Simulation summary

When Ti3Mo3Al2C4 (P3m1) (at 10 GPa) is calculated with r²SCAN, the mean atomic volume is 11.8 Å^3/atom.
We ran GGA-PBE on In5Ga2Sb7 (R3m) and found that its a is 4.612 Å, its unit-cell parameter c is 79.06 Å, its density is 5.356 g/cm3 and its average nearest-neighbor distance is 2.795 Å.
We ran PBEsol+D3(BJ) on Rb3Au3Sb2 (R-3m) (-1.5% strain applied along the [0001] axis) and found that its harmonic average of the effective mass of holes over crystal directions is 0.325 m₀.
We ran PBE+D3(BJ) on CdGeO2Br2 (Pmm2) (at 3 GPa) and found that its mean atomic volume is 17.8 Å^3/atom.
When Sc2InAlN4 (Pmmm) is calculated with r²SCAN, the harmonic average of the effective mass of holes over crystal directions is 0.413 m₀.
When CaPbZrTiO6 (Pm) (+2% biaxial strain in the (010) plane) is calculated with GGA-PBEsol, the mean atomic volume is 13.7 Å^3/atom.
We ran GGA-PBEsol on AgCo2Sn (F-43m) and found that its average nearest-neighbor distance is 2.659 Å, its a is 6.140 Å and its average distance from the Co site to its 8 nearest neighbors is 2.659 Å.
We ran GGA-PBEsol on a 2D sheet of TaMoS4 (+1% in-plane uniaxial strain perpendicular to the shortest lattice vector) and found that its work function φ is 5.99 eV.
When CuPt-ordered GaAlAs2 (at 1.5 GPa) is calculated with r²SCAN, the relative change in volume ΔV/V_0 is -1.923 %.
When Ga3AlSb4 (Amm2) (-1% strain applied along the [010] axis) is calculated with GGA-PBE, the mean atomic volume is 30.1 Å^3/atom.
When Mg4Zn3O7 (Imm2) (+1% (010) biaxial strain) is calculated with MACE-MPA-0+D3(BJ) (machine-learned potential), the strain energy E_s is 1.670 meV per atom and the average in-plane stress (σ_xx + σ_yy)/2 (tensile > 0) is 2.715 GPa.
We ran r²SCAN+rVV10 on Re2S3Se (Pm) (at the lattice parameters of W2S3Se) and found that its density of states within about 0.4 eV of the Fermi energy is 0.379 states/eV per atom.